First-principles data

crystal & symmetry & method & result \\
\hline
Pd$_{2}$PtAg & R$\bar{3}$m, #166 & DFT-r2SCAN & palladium site moment 0.23 μB; platinum site moment 0.28 μB \\
GdCrIrO$_{6}$ & P$\bar{3}$1c, #163 & r²SCAN+U & gadolinium site moment 6.85 μB; chromium site moment 2.22 μB; iridium site moment -1.02 μB; oxygen site moment -0.19 μB \\
Na$_{2}$PuCl$_{5}$ & Cmcm, #63 & r²SCAN+U & plutonium site moment 4.69 μB \\
SrPd$_{2}$F$_{11}$ & I4/mcm, #140 & DFT-r2SCAN & palladium site moment 0.18 μB \\
Ce6BiS12 & R-3 & r²SCAN+rVV10 & cerium site moment 0.58 μB \\
CrSbI$_{6}$ & C2, #5 & r²SCAN+U+rVV10 & chromium site moment 3.18 μB \\
Li$_{5}$Cr$_{2}$O$_{8}$ & P$\bar{1}$, #2 & r²SCAN+U & chromium site moment 0.45 μB \\
ordered Ba$_{0.2}$Sr$_{0.4}$Ca$_{0.4}$ & P4/mbm, #127 & DFT-r2SCAN & strontium site moment 0.04 μB; calcium site moment 0.05 μB \\